Computed values

HI adsorbed on the Mo (111) facet was studied in detailed balance with unit sticking on r²SCAN+rVV10//rev-vdW-DF2 (remark: the same calculation in rev-vdW-DF2 missed its lab check on binding energies), where its log10 of the rate constant for desorption in s⁻¹ at 200 °C equals 5.5, its log10 of the rate constant for desorption in s⁻¹ at 300 °C equals 7.1 and its log10 of the rate constant for desorption in s⁻¹ at 400 °C equals 8.2.